Crystal; Symmetry; Case; Method; Mean electron mass [m_e]
YbMg2SbBi; P3m1; uniaxial strain ∥ [0001]: -0.75%; SCAN; 0.25